Simulation summary

Formula & Space group & Method & Remark & Highest-frequency Γ mode without LO–TO splitting [cm^-1] \\
\hline
hexagonal Sc-Pt-Ga compound ScPt$_2$Ga & P6$_3$/mmc & HSEsol & without LO-TO splitting & 226 \\